Calculated properties

## HfTi4C5 (C2/m), neutral titanium vacancy (site 1 of 2), relative to the pure elements, supercell of 30 atoms
r2SCAN meta-GGA results
formation energy: 9.35 eV

## Ir4Zn5 (I4/mmm), (110) surface, 5.6 Å film
HSE06 hybrid DFT results
density of states within about 0.2 eV of the Fermi level: 0.532 states/eV per atom

## MgZr2N (R3m), (11-20) surface, 4.9 Å film
PET-MAD-S 1.6 (machine-learned potential) results
surface energy: 1.71 J/m2

## RuRh2Pt6 (C2/m), (010) surface, 7.7 Å film
HSE03 results
work function: 5.53 eV

## ScMo3Fe8 (P3m1), vanadium-for-molybdenum substitution (next to 12 Fe and 4 Mo), 1 in every 9 substituted
DFT (PBEsol) results
remark: doubtful
substitution energy: -0.17 eV

## SrInBi2 (P4/mmm), neutral native indium interstitial, 32 atoms/cell
r2SCAN meta-GGA results
largest shift of a host atom: 1.345 Å

## Ru5Rh (Cm), (010) surface, 6.7 Å film
DFT (PBEsol) results
density of states within about 0.2 eV of the Fermi level: 1.364 states/eV per atom

## MgIn8 (I4/mmm), (001) surface, 4.9 Å film
WC results
work function: 4.21 eV

## L12 Fe3Pt, copper-for-iron substitution, 1 in every 24 substituted
DFT-LDA results
density of states within about 0.4 eV of the Fermi level: 1.509 states/eV per atom
spin polarisation near the Fermi level: -4.13 %
net spin moment of the cell: 57.22 μB
largest spin moment on one atom: 2.431 μB

## MnCoGe (P-62m)
r2SCAN meta-GGA results
remark: doubtful: it relaxed to a cell whose proportions differ from the given one's by over 8%
volume: 13.1 Å³/atom

## YZrIr (P31m), neutral Ir interstitial, 27-atom cell, from the pure elements
DFT (PBEsol) results
formation energy: 1.13 eV

## Hf5RuRh4, (110)-cut slab, roughly 9 Å in thickness, outermost Rh sites occupied by Co
DFT (PBEsol) results
density of states within about 0.2 eV of the Fermi level: 0.636 states/eV per atom

## YScB4 (P6/mmm), neutral interstitial carbon atom, relative to the pure elements, supercell of 24 atoms
r2SCAN+rVV10 results
formation energy: 2.29 eV

## TiMo3S4Se2Te2 (Cm)
r2SCAN+D3(BJ) results
mean distance from Mo to its 6 nearest neighbours: 2.527 Å
mean distance from Ti to its 6 nearest neighbours: 2.498 Å

## Ca6Cu6As3PSb2 (P-6)
PET-OMAD-S (machine-learned potential) results
volume: 18.9 Å³/atom

## ZnCdN12 (P1)
HSE06 hybrid DFT results
theoretical band gap: 4.53 eV

## In3GaPSb3 (R3m), neutral native gallium interstitial, relative to the pure elements, supercell of 32 atoms
PET-MAD-S 1.6 (machine-learned potential) results
formation energy: 1.53 eV

## Sr4SnO6 (R-3c), neutral strontium vacancy (6-fold site), relative to the pure elements, supercell of 44 atoms
HSE06 hybrid DFT results
remark: doubtful: it includes the strain energy of another functional's geometry
formation energy: 8.65 eV

## Ca3Sc2HfAs6 (C2/m), neutral hafnium-on-arsenic antisite defect (site 2 of 2), 36 atoms/cell
HSE06 hybrid DFT results
density of states within about 0.4 eV of the Fermi level: 0.176 states/eV per atom

## CsBe2I5 (C2), bromine-for-iodine substitution (site 1 of 3), 1 in every 20 substituted
HSE06 hybrid DFT results
substitution energy: -0.59 eV

## Mg4Pd2GaAl (11-20) surface (P-6m2), 6.6 Å thick film
HSE06 hybrid DFT results
theoretical band gap: 0.00 eV

## Ta8W (I4/mmm), neutral interstitial nitrogen atom, 27-atom cell, W-rich growth conditions
DFT (PBEsol) results
formation energy: -2.66 eV

## Y2PdAg (P4/mmm), neutral Y interstitial, 32-atom cell, from the pure elements
HSE06 hybrid DFT results
remark: doubtful: it includes the strain energy of another functional's geometry
formation energy: 3.84 eV

## Zr3Pt2AuAl3 (10-10) surface (P-62m), 5.9 Å thick film
HSE12s results
theoretical band gap: 0.00 eV